First-principles data

Compound; Space group; Case; Functional; Remark; Result; experiment
Bi16PdGe16Te47; P1, triclinic; -; r2SCAN+rVV10; -; bulk modulus 23 GPa; -
Ca2Pd4Ga3; Cmce, orthorhombic; (131)-oriented surface; r²SCAN; -; work function 3.93 eV; -
La2PdGe; P21/m, monoclinic; -; r²SCAN; -; magnetic moment 0.00 μB per atom; -
Ta6Al7; R-3m, rhombohedral; N interstitial defect (N_i); r²SCAN; -; "binding energy of one added N atom 0.53 eV; volume that one added N atom takes up 8.8 Å³; change of the cell's net moment with one N atom added 0.00 μB"; -
Fe15GaGe4; P4/mmm; -; r²SCAN; -; "largest atomic moment 2.74 μB; magnetisation 1.82 T; size of the spin polarisation at Fermi level 18 %; lead of parallel spins over the best other order 45 meV per magnetic atom"; -
Y2Ir3Si5; Ibam; (011) surface; LDA; -; work function 4.45 eV; -
CrO(PO4); P4/n, tetragonal; -; r2SCAN+rVV10; -; "exfoliation energy 24.8 meV/Å²; exfoliation energy without the dispersion term 6.36 meV/Å²"; -
InIrO4; P2/c, monoclinic; -; r²SCAN; -; "mean surface energy of the equilibrium shape 1.15 J/m²; share of the equilibrium shape on its main form of face 31 %; flatness of the equilibrium shape 1.19; elongation of the equilibrium shape 1.26; sphericity of the equilibrium shape 0.91; formation energy of a 5 nm particle -1.056 eV per atom"; -
AIS; Pna21, orthorhombic; -; r2SCAN+rVV10; -; bulk modulus 61 GPa; AgInS2 (chalcopyrite, I-42d): bulk modulus = 54.1 GPa
ZnCoAl4O8; F-43m, cubic; -; r2SCAN+U; -; "density 4.51 g/cm³; energy above competing phases 1 meV/atom"; -
LaSc2Te4; Cmcm; -; r2SCAN+rVV10; -; bulk modulus 56 GPa; -
Sr4TiSn5O16; Cm; -; r2SCANh; -; "computed least direct gap 3.66 eV; computed band gap with spin-orbit coupling 3.52 eV; density 5.27 g/cm³; energy above competing phases 162 meV/atom"; -
AgCd3(H2PO3)8·4H2O; P1, triclinic; -; r2SCAN+rVV10; -; formation energy -1.41 eV per atom; -
Heusler LiRhGa2; -; (111)-oriented surface; r²SCAN; on (111), C nearest to Ga, H to Ga, Li and Rh; "barrier to splitting gaseous CH4 in r2SCAN 1.67 eV; barrier to splitting adsorbed CH4 in r2SCAN 1.79 eV; transition-state energy for splitting CH4 in r2SCAN 1.67 eV"; -
Sr3Al2O6; I4/mmm; -; r2SCAN+rVV10; -; electron effective mass 0.72 electron masses; -
LiNi3Ga4; R-3m, rhombohedral; (0001)-oriented surface; r²SCAN; on (0001), N next to Ga and Li, H to Ni; energy of NH3's fragments side by side in r2SCAN -0.62 eV; -